First-principles data

non-SCC DFTB (tight binding) predicts that 2H-SiC (P63mc) has an energy relative to the R3m structure of 11.05 meV/atom.